First-principles data

With HSE06 ΔSCF on r²SCAN geometries, we obtain for V_O in cubic Y2O3 (charge +2, atom: Y with 5 O at 2.13 to 2.27 Å, 2.6 Å from the defect) (remark: such values missed their lab check, which had only other elements) an Y 3d core-level shift relative to the same site in the perfect crystal of 0.79 eV and an Y 3d XPS chemical shift vs. the mean of all yttrium sites in the defect-free crystal of 0.76 eV.